First-principles data

thionyl fluoride (SOF₂) (P2₁2₁2₁, orthorhombic)
functional: r2SCAN+D4
density ρ: 2.32 g/cm³
E_hull (compound itself excluded from the hull): -32 meV per atom

Ag₂O₆TeTi (R3, rhombohedral)
functional: GGA-PBE
density ρ: 5.90 g/cm³
E_hull (compound itself excluded from the hull): -1 meV per atom
cohesion energy: 4.44 eV atom⁻¹

Rb11Ni4Te3O19 (P1)
functional: r2SCAN+U
density ρ: 5.06 g/cm³
E_hull (compound itself excluded from the hull): 86 meV per atom
total DOS at the Fermi energy: 0.29 per eV per atom

As₄Co₃Mn₅ (Pm, monoclinic)
functional: r²SCAN
density ρ: 7.44 g/cm³
cohesion energy: 3.79 eV atom⁻¹
total DOS at the Fermi energy: 0.24 per eV per atom